Q: What does PBEsol on r²SCAN geometries give for iron diffusing interstitially in zirconium boride (ZrB2) (P6/mmm) (remark: not checked against measurements; may not be converged with the cell's size)?
A: The solution energy at the highest saddle (against bulk Fe) is 8.20 eV.